{"formula": "O vacancy near the interface of the (001) face of monoclinic ZrO2 on amorphous SiO2", "case": "distance from interface 2 into m-ZrO2: 2.6 Å, site bonded to 4 zirconium atoms", "xc": "r²SCAN", "remark": "one site in one model; the same calculation in HSE06 missed its lab check", "Et − EV (+2/+1, m-ZrO2) [eV]": 3.04, "Et − EV (+1/0, m-ZrO2) [eV]": 3.25}